According to r2SCAN+D3(BJ), Sc2S3 (space group R-3) has a formation energy per atom of -2.3 eV/atom. As measured, Sc2S3 (Fddd) has a formation enthalpy of -1171.5 kJ/mol (298 K).

At the DFT-r2SCAN level, TaRh2Zn (space group I4/mmm) shows a lowest ω_opt(Γ) (< 0 if imaginary) of 133.5 cm⁻¹.

According to PET-OMAD-S (machine-learned potential), Sr2HfAlO6 (space group Fm-3m) has a B0 of 161 GPa.

At the DFT-PBEsol level, rock-salt NaBr (space group Fm-3m) (-2% uniaxial strain along [110]) shows a calculated energy band gap of 4.0 eV. In experiments on unstrained NaBr (Fm-3m), the band gap is 7.7 eV (single crystal).

At the DFT (LDA) level, AuGaTe2 (space group I-42d) (remark: without LO-TO splitting) shows a top zone-centre optical mode of 207 cm⁻¹.

At the PET-OMAD-S (machine-learned potential) level, Ag5In (space group P2/m) shows a cell volume per atom of 17 Å^3/atom.

At the DFT-r2SCAN level, HfZrGe2O8 (space group Cmmm) shows a formation energy per atom of -2.7 eV/atom.

At the WC level, cubic zinc telluride ([110], [001] shear strain component = +0.75%) shows a calculated Eg (direct) of 1.193 eV. Experimentally, unstrained ZnTe (F-43m) has a band gap of 2.3 eV (300 K).

At the DFT-PBEsol level, ZrNbV2N4 (space group Pmm2) shows an intrinsic resistivity at 300 K of 35 μΩ·cm.

At the MS0 level, Cs3As (space group Fm-3m) shows a calculated Eg (direct) of 1.570 eV.

According to MACE-MPA-0 (machine-learned potential), NbNi6Ga (space group P4/mmm) has a lowest ω_opt(Γ) (< 0 if imaginary) of 137.7 cm⁻¹.

According to LC-ωPBE+SOC, In2O3 (space group P63/mmc) (at 2 GPa) has a calculated energy band gap of 7.7 eV. Experimentally, In2O3 (cubic, Ia-3) at ambient pressure has a band gap of 2.6 eV (indirect, forbidden).

According to MACE-MPA-0 (machine-learned potential), HfTi2MoN4 (space group P3m1) has an elastic modulus C44 of 130.3 GPa, a Hill-averaged Poisson ratio of 0.261, a polycrystalline longitudinal sound velocity of 7.420 km/s, a transverse acoustic velocity vT in polycrystalline form of 4.219 km/s and a θD from elastic constants of 642.9 K.

According to DFT-r2SCAN, Cs4Sr4AsPBi2 (space group I4mm) has a maximum zone-centre vibrational frequency of the computational cell of 186.4 cm⁻¹ and an alloy formation enthalpy from the P4mm parent compounds Cs2Sr2AsBi and Cs2Sr2PBi of -0.176 meV per atom.

At the DFT-HSE06 level, TaNb5Ru2 (space group I4/mmm) shows a cell volume per atom of 17 Å^3/atom.

According to DFT-HSE06, KCu2VO4 (space group I-42m) has a calculated energy band gap of 2.2 eV.